crystal & space group & case & theory & remark & result \\
\hline
O7 Ta1 Y3 & P$\bar{1}$, triclinic & S on the O site (site 4 of 7), substituted fraction x = 1/28 & DFT (LDA) & - & calculated largest energy gap near the Fermi level 2.975 eV; calculated HOMO-LUMO gap 2.975 eV \\
Al1 Ga4 N1 P4 & Cm, monoclinic & - & DFT-r2SCAN & - & cell volume per atom 18.2 Å³/atom \\
Fe1 Ir1 O4 & I4$_1$md, tetragonal & Mn on the Fe site, substituted fraction x = 1/4 & DFT-r2SCAN & doubtful: the cells may be in different spin or electronic states, so their differences needn't come from the stated change & change in average atomic volume 2.433 % \\
Ag4 Au1 In1 & Cmmm, orthorhombic & - & PET-OMat-S (machine-learned potential) & - & cell volume per atom 18.5 Å³/atom \\
As2 La1 Rh1 Ru1 & I$\bar{4}$m2, tetragonal & neutral Rh on the La site, 25-atom supercell, elemental reference states & DFT-PBEsol & - & formation energy 3.62 eV \\
(0001) Co2 Sn3 surface & P6$_3$/mmc, hexagonal & 12.6 Å thick & DFT-r2SCAN & - & workfunction 4.30 eV \\
YAuSi & Pnma & neutral H interstitial, 24-atom cell & BEEF-vdW & - & density of states within about 0.4 eV of the Fermi energy 0.395 states/eV per atom \\
Al7 Ga1 Sb8 & P3m1, trigonal & In on the Al site (site 3 of 7), substituted fraction x = 1/21 & BEEF-vdW & doubtful: it includes the strain energy of another functional's geometry & substitution energy 0.19 eV \\
Be3 Cr4 Ru8 Sn1 & Pm$\bar{3}$m, cubic & - & DFT (LDA) & - & compression modulus 281 GPa \\
(010) Ag2 Se1 Si1 Te2 surface & Cmc2$_1$, orthorhombic & 7.4 Å thick & DFT-PBEsol & - & E$_{vac}$ − E$_{CBM}$ 4.14 eV \\
S1 Se1 Te2 Zn4 & I$\bar{4}$, tetragonal & O on the Se site, substituted fraction x = 1/4 & DFT-r2SCAN & - & unit cell dimension a 5.764 Å; cell parameter along the c axis 11.41 Å; mean distance between the dopant and its 4 nearest neighbours 2.066 Å; change in average atomic volume -3.694 % \\
As3 V5 & C2/c, monoclinic & Si on the As site (next to 2 As and 8 V), substituted fraction x = 1/12 & SevenNet-0 (machine-learned potential) & - & substitution energy -1.25 eV \\
At2BrCl5 & Cm & - & r2SCAN+D3(BJ) & doubtful: it relaxed to a cell whose proportions differ from the given one's by over 8% & ⟨ε$_∞$⟩ 4.502; long-wavelength index of refraction (isotropic average) 2.122 \\
Au3 Ba1 Ga2 & P6/mmm, hexagonal & In on the Au site, substituted fraction x = 1/18 & HSEsol & - & density of states within about 0.4 eV of the Fermi energy 0.360 states/eV per atom \\
(10$\bar{1}$0) Al3 Co2 Pd1 Zr3 surface & P$\bar{6}$2m, hexagonal & 18.0 Å thick & vdW-DF-cx & - & density of states within about 0.2 eV of the Fermi energy 0.730 states/eV per atom \\
Mg1 Pb4 S4 Se1 & C2/m, monoclinic & - & TASK & - & calculated E$_g$^dir 2.106 eV \\
Ba1 Mn1 O7 P2 & P$\bar{1}$, triclinic & neutral vacant P site (site 1 of 2), 44-atom supercell, elemental reference states & DFT-r2SCAN & - & formation energy 9.34 eV \\
Fe3Co5Ni2 & Cm & - & BEEF-vdW & - & density of states within about 0.4 eV of the Fermi energy 1.086 states/eV per atom; spin polarization near the Fermi level -51.51 %; highest spin magnetic moment among all atomic sites 2.455 μB \\
B2 MnPd & Pm$\bar{3}$m, cubic & Pb on the Mn site, substituted fraction x = 1/16 & N12 & doubtful: it includes the strain energy of another functional's geometry & substitution energy 0.03 eV \\
MgYCu & Pbcm & Al substituting for Mg, 1 in 8 & optB88-vdW & doubtful: it includes the strain energy of another functional's geometry & substitution energy -0.67 eV \\
Cu7 Fe1 In2 Mg2 & Cmm2, orthorhombic & two solute atoms near each other & PET-OMat-S (machine-learned potential) & - & pair association energy (negative favors association) -0.331 eV \\
(001) Ge2 Nb1 Sc2 Ta1 surface & P$\bar{4}$m2, tetragonal & 22.1 Å thick & DFT-PBEsol & - & specific surface energy 1.15 J/m² \\
Au2Cu & I4/mmm & (001) surface, 16.5 Å film & DFT-r2SCAN & - & density of states within about 0.2 eV of the Fermi energy 0.252 states/eV per atom \\
(100) Ag1 As1 Na2 S4 surface & I$\bar{4}$, tetragonal & 10.5 Å thick & DFT-HSE06 & - & calculated band gap 2.69 eV \\